{"compound": "gas-phase proton-transfer reaction Si(CH3)3(OCH3) + CH3OH → Si(CH3)2(OCH3)2 + CH4", "method": "PBE0-D3(BJ)//ωB97X-D3(BJ)", "H(products) − H(reactants) at 298 K [kJ mol⁻¹]": -112.4}
{"compound": "the gas-phase ligand exchange Ir(cod)Cp + Al(CH3)3 → Ir(CH3)(cod) + Al(CH3)2Cp", "system": "cod: 1,5-cyclooctadiene", "method": "ωB97M-V//ωB97X-D3(BJ)", "remark": "not checked against measurements", "H(products) − H(reactants) at 298 K [kJ mol⁻¹]": 180.5, "reaction free energy ΔG at 100 °C and 1 bar [kJ mol⁻¹]": 173.1, "reaction free energy ΔG at 200 °C and 1 bar [kJ mol⁻¹]": 170.7, "reaction free energy ΔG at 300 °C and 1 bar [kJ mol⁻¹]": 168.3, "reaction free energy ΔG at 400 °C and 1 bar [kJ mol⁻¹]": 165.7}
{"compound": "the gas-phase protolysis Al(CH3)2Cl + PH3 → Al(CH3)(PH2)Cl + CH4", "method": "CCSD(T)//ωB97X-D3(BJ)", "H(products) − H(reactants) at 298 K [kJ mol⁻¹]": -44.7}
{"compound": "vapor-phase conversion of WH3(O)Cl and AlH3 into WH4(O) and AlH2Cl by exchange of ligands", "method": "r2SCAN-D4//ωB97X-D3(BJ)", "remark": "not checked against measurements", "H(products) − H(reactants) at 298 K [kJ mol⁻¹]": 34.7}
{"compound": "vapor-phase conversion of Ti(CH3)Cl3 and Al(C2H5)3 into Ti(C2H5)(CH3)Cl2 and Al(C2H5)2Cl by exchange of ligands", "method": "r2SCAN-D4//ωB97X-D3(BJ)", "remark": "not checked against measurements", "H(products) − H(reactants) at 298 K [kJ mol⁻¹]": -4.8}
{"compound": "vapor-phase conversion of InH2Cl and AlH3 into InH3 and AlH2Cl by exchange of ligands", "method": "PBE0-D3(BJ)//ωB97X-D3(BJ)", "remark": "not checked against measurements", "H(products) − H(reactants) at 298 K [kJ mol⁻¹]": -37.9}
{"compound": "vapor-phase conversion of Co(CH2CHCH2)(CO)3 and AlI3 into CoI(CO)3 and Al(CH2CHCH2)I2 by exchange of ligands", "method": "ωB97M-V//ωB97X-D3(BJ)", "remark": "not checked against measurements", "H(products) − H(reactants) at 298 K [kJ mol⁻¹]": 14.5, "reaction free energy ΔG at 100 °C and 1 bar [kJ mol⁻¹]": -7.4, "reaction free energy ΔG at 200 °C and 1 bar [kJ mol⁻¹]": -12.9, "reaction free energy ΔG at 300 °C and 1 bar [kJ mol⁻¹]": -18.4, "reaction free energy ΔG at 400 °C and 1 bar [kJ mol⁻¹]": -23.9}
{"compound": "gas-phase oxidative insertion of Rh(cod)(acac) into CH3OH to form RhH(CH3O)(cod)(acac)", "system": "acac: acetylacetonate, cod: 1,5-cyclooctadiene", "method": "ωB97M-V//ωB97X-D3(BJ)", "remark": "this method missed its lab check on transition metals' reaction enthalpies; a species has a lower, rearranged form", "H(products) − H(reactants) at 298 K [kJ mol⁻¹]": 93.4, "reaction free energy ΔG at 100 °C and 1 bar [kJ mol⁻¹]": 159.9, "reaction free energy ΔG at 200 °C and 1 bar [kJ mol⁻¹]": 178.0, "reaction free energy ΔG at 300 °C and 1 bar [kJ mol⁻¹]": 195.9, "reaction free energy ΔG at 400 °C and 1 bar [kJ mol⁻¹]": 213.6}
{"compound": "gas-phase abstraction MoH2(EtCp)2 + OH → MoH2(cyclo[C(CH2CH2)CHCHCHCH])(EtCp) + H2O", "method": "PBE0-D3(BJ)//ωB97X-D3(BJ)", "remark": "the same calculation in ωB97M-V missed its lab check on transition metals' reaction enthalpies", "H(products) − H(reactants) at 298 K [kJ mol⁻¹]": -68.6}
{"compound": "gas-phase ligand exchange Mo((CH3)3CN)2Cl2 + Al(CH3)3 → Mo((CH3)3CN)2(CH3)Cl + Al(CH3)2Cl", "method": "r2SCAN-D4//ωB97X-D3(BJ)", "remark": "not checked against measurements", "H(products) − H(reactants) at 298 K [kJ mol⁻¹]": -32.3}
{"compound": "the gas-phase oxidative addition W(CO)5 + HF → WHF(CO)5", "method": "PBE0-D3(BJ)//ωB97X-D3(BJ)", "remark": "the same calculation in ωB97M-V missed its lab check on transition metals' reaction enthalpies; the path may end in a higher isomer of the product", "H(products) − H(reactants) at 298 K [kJ mol⁻¹]": -49.1}
{"compound": "gas-phase proton-transfer reaction Pt(CH3)(NH2)(CO)2 + NH3 → Pt(NH2)2(CO)2 + CH4", "method": "r2SCAN-D4//ωB97X-D3(BJ)", "remark": "the same calculation in ωB97M-V missed its lab check on transition metals' reaction enthalpies", "H(products) − H(reactants) at 298 K [kJ mol⁻¹]": -5.1}
{"compound": "vapor-phase conversion of AlF3 and Ga(CH3)3 into Al(CH3)F2 and Ga(CH3)2F by exchange of ligands", "method": "PBE0-D3(BJ)//ωB97X-D3(BJ)", "remark": "not checked against measurements", "H(products) − H(reactants) at 298 K [kJ mol⁻¹]": 28.9}
{"compound": "gas-phase protolysis Ru(Me-amd)2(CO)2 + H2O2 → Ru(Me-amd)(OOH)(CO)2 + HMe-amd", "system": "HMe-amd: N,N'-dimethylacetamidine, Me-amd: N,N'-dimethylacetamidinate", "method": "PBE0-D3(BJ)//ωB97X-D3(BJ)", "remark": "the same calculation in ωB97M-V missed its lab check on transition metals' reaction enthalpies", "H(products) − H(reactants) at 298 K [kJ mol⁻¹]": 67.8}
{"compound": "gas-phase protolysis Ir(EtCp)(CO)2 + N2H4 → Ir(NH2NH)(CO)2 + EtCpH", "system": "EtCpH: 1-ethylcyclopentadiene", "method": "ωB97M-V//ωB97X-D3(BJ)", "remark": "this method missed its lab check on transition metals' reaction enthalpies", "H(products) − H(reactants) at 298 K [kJ mol⁻¹]": 97.1, "reaction free energy ΔG at 100 °C and 1 bar [kJ mol⁻¹]": 90.4, "reaction free energy ΔG at 200 °C and 1 bar [kJ mol⁻¹]": 88.1, "reaction free energy ΔG at 300 °C and 1 bar [kJ mol⁻¹]": 85.8, "reaction free energy ΔG at 400 °C and 1 bar [kJ mol⁻¹]": 83.3}
{"compound": "gas-phase proton-transfer reaction GeH(NH2)3 + NH3 → Ge(NH2)4 + H2", "method": "ωB97M-V//ωB97X-D3(BJ)", "H(products) − H(reactants) at 298 K [kJ mol⁻¹]": -18.4, "reaction free energy ΔG at 100 °C and 1 bar [kJ mol⁻¹]": -1.8, "reaction free energy ΔG at 200 °C and 1 bar [kJ mol⁻¹]": 2.0, "reaction free energy ΔG at 300 °C and 1 bar [kJ mol⁻¹]": 5.4, "reaction free energy ΔG at 400 °C and 1 bar [kJ mol⁻¹]": 8.4}